Calculated properties

Formula & Case & Functional & Remark & Defect formation energy of the vacancy (chemical potential from N2 at 0 K, no correction applied) [eV] \\
\hline
wurtzite-type AlN(0001) capacitor with O-terminated RuO2(101) electrodes at zero bias & 8 cation planes thick, rutile RuO2 strained to fit the film, single domain, polarized from bottom to top, with one N vacancy in the outermost layer at the bottom interface, one per 50 Å², neutral cell & RPBE on r2SCAN+rVV10 geometries & not checked against measurements; an electrode reconstructed; the defect may be spread over several sites & -1.99 \\